Computed values

DFT-PBEsol run on LiSbS2 (P4/mmm, tetragonal), under an applied pressure of 4 GPa finished: enthalpy relative to the Pmmm structure = -289.8 meV/atom